| crystal | symmetry | case | functional | result |
|---|---|---|---|---|
| Ga2 In3 P3 Sb2 | R3m | - | r2SCAN | lowest optical phonon frequency at Γ (imaginary shown as negative) 27.11 cm-1 |
| B7NP6 | R3 | on the lattice of B7NAs6 | r2SCAN | lowest optical phonon frequency at Γ (imaginary shown as negative) 299.2 cm-1; average electronic part of the relative permittivity 8.706; long-wavelength refractive index n∞ averaged over polarisation directions 2.951; birefringence n∥ − n⊥ relative to the optic axis 0.002 |
| Ge2 Si3 Sn1 | Imm2 | - | r2SCAN | lowest optical phonon frequency at Γ (imaginary shown as negative) 77.40 cm-1 |
| Ag6 As1 P1 S8 | Pm | - | r2SCAN | lowest optical phonon frequency at Γ (imaginary shown as negative) 24.85 cm-1 |